Calculated properties

GGA-PBEsol predicts that Ba2Y2LiCuSe6 in #6 has a mean interatomic distance between copper and its 6 nearest neighbouring atoms of 2.596 Å and a mean interatomic distance between lithium and its 6 nearest neighbouring atoms of 2.602 Å. r²SCAN gives Y3Cu3PdGa4 in #44 a mean interatomic distance between copper and its 6 nearest neighbouring atoms of 2.628 Å. GGA-PBEsol gives CoCuCr2O8 in #12 a mean interatomic distance between copper and its 6 nearest neighbouring atoms of 2.081 Å and a mean interatomic distance between cobalt and its 6 nearest neighbouring atoms of 1.870 Å. r²SCAN predicts that Ca2Ag2CuNi7 in Pm has a mean interatomic distance between copper and its 6 nearest neighbouring atoms of 2.476 Å and a mean interatomic distance between nickel and its 6 nearest neighbouring atoms of 2.450 Å.